Calculated properties

With PBEsol, we obtain for the Sc-Zr-Re-Al compound ScZrRe3Al [P63mc, no. 186] a magnetization M of 0.00 μB/atom. Calculations on CoPdSi [F-43m] with PBEsol yield a shear modulus of elasticity of 66 GPa and a modulus of elasticity of 177 GPa.